Calculated properties

simple cubic Si; DFT-PBE (remark: doubtful); near-Fermi-level density of states (DOS, window half-width ≈ 0.4 eV): 0.445 states/eV per atom
orthorhombic Mo3ReS8 (space group Imm2), +2.4% [100] uniaxial strain, lateral dimensions fixed; PBE+D3(BJ) (remark: doubtful); near-Fermi-level density of states (DOS, window half-width ≈ 0.4 eV): 0.266 states/eV per atom
rhombohedral Sb (space group R-3m); DFT-PBE (remark: doubtful); near-Fermi-level density of states (DOS, window half-width ≈ 0.4 eV): 0.161 states/eV per atom
trigonal NbGe2Sb (space group P3m1); r2SCAN+D3(BJ); near-Fermi-level density of states (DOS, window half-width ≈ 0.4 eV): 0.469 states/eV per atom
HfRu2IrO8 (space group Pmmm); DFT (LDA); near-Fermi-level density of states (DOS, window half-width ≈ 0.4 eV): 0.562 states/eV per atom
trigonal Ti3Ta3Ru4Cu2 (space group P-3m1), biaxially strained by +1.2% in the (0001) plane; r2SCAN+rVV10 (remark: doubtful: the average over energy may be far from the value at the Fermi level itself, and can even change the other way); near-Fermi-level density of states (DOS, window half-width ≈ 0.4 eV): 0.524 states/eV per atom
NiMn (space group Amm2); DFT-PBE; near-Fermi-level density of states (DOS, window half-width ≈ 0.4 eV): 1.237 states/eV per atom; largest atomic spin magnetic moment: 2.089 μB
monoclinic NbTiSi4 (space group C2/m), biaxially strained by +1.5% in the (001) plane; DFT-PBEsol; near-Fermi-level density of states (DOS, window half-width ≈ 0.4 eV): 0.416 states/eV per atom; strain energy: 5.276 meV per atom; mean in-plane stress (negative in compression): 3.552 GPa
spinel CoNi2S4, biaxially strained by +2.4% in the (001) plane; DFT-PBEsol; near-Fermi-level density of states (DOS, window half-width ≈ 0.4 eV): 0.555 states/eV per atom; strain energy: 12.52 meV per atom; mean in-plane stress (negative in compression): 5.473 GPa
trigonal Hf5NbN6 (space group P-3m1), (0001)-plane biaxial strain: +1%, cell clamped out of plane; WC; near-Fermi-level density of states (DOS, window half-width ≈ 0.4 eV): 0.325 states/eV per atom
tetragonal Fe2Co6NiSi3 (space group I4/mmm), -2% strain applied along the [100] axis; DFT-PBEsol; near-Fermi-level density of states (DOS, window half-width ≈ 0.4 eV): 0.897 states/eV per atom; spin polarization P close to the Fermi level: -46.23 %; largest atomic spin magnetic moment: 2.687 μB; strain energy: 2.702 meV per atom; uniaxial normal stress (compression negative): -3.564 GPa
orthorhombic HfZrTi2Ge4Si4 (space group C222), -1.5% strain applied along the [010] axis; optB88-vdW; near-Fermi-level density of states (DOS, window half-width ≈ 0.4 eV): 0.356 states/eV per atom
monoclinic TiNbCo2Si2 (space group P21/m); DFT-PBE; near-Fermi-level density of states (DOS, window half-width ≈ 0.4 eV): 0.684 states/eV per atom
Ge2Si5C5 (space group Cm); DFT-r2SCAN (remark: doubtful); near-Fermi-level density of states (DOS, window half-width ≈ 0.4 eV): 0.102 states/eV per atom
tetragonal LuCu4Al8 (space group I4/mmm), biaxially strained by +1% in the (001) plane; DFT-r2SCAN; near-Fermi-level density of states (DOS, window half-width ≈ 0.4 eV): 0.246 states/eV per atom; strain energy: 2.107 meV per atom; mean in-plane stress (negative in compression): 2.480 GPa
HfTa2NbO8 (space group Imm2), -3% uniaxial strain along [010], other dimensions held; DFT-PBE; near-Fermi-level density of states (DOS, window half-width ≈ 0.4 eV): 0.365 states/eV per atom; strain energy: 16.57 meV per atom; uniaxial normal stress (compression negative): -14.30 GPa